We ran LAK on rhombohedral AlBN2 (11-20) (space group R3m, rhombohedral) (thickness t = 4.3 Å) and found that its computed direct band gap is 1.700 eV.
We ran HSE12s on the (100) surface of Sr2HfTe4 (space group Pbam) (8.2 Å film) and found that its computed direct band gap is 1.644 eV.
When monoclinic RhNbO4 (010) (space group P2/c, monoclinic) (thickness t = 17.1 Å) is calculated with HISS, the computed direct band gap is 3.363 eV.
We ran HSE06+D3(BJ) on a nanosheet of rhombohedral SnHgSe2 (space group R3m, rhombohedral) (2L) and found that its computed direct band gap is 0.321 eV.